Calculations on an O atom (bonded to 3 In and 1 Ga; 2.80 Å from the defect) at an O vacancy holding two H (charge 0; as two H on metals; the missing O was bonded to 1 In, 1 Ga and 2 Zn; nearest metals Ga at 1.8 Å, Zn at 2.0 Å, In at 2.2 Å, Zn at 2.3 Å and In at 3.6 Å) in a-InGaZnO4 obtained at a quenching rate of 270 K ps⁻¹ with r²SCAN (remark: not checked against measurements; a learned potential made the glass; with the core hole its sign may differ) yield a ΔEB(O 1s, initial state) with respect to the pristine-film O average of 0.18 eV and a defect-induced initial-state shift in the O 1s binding energy of the same atom of -0.03 eV.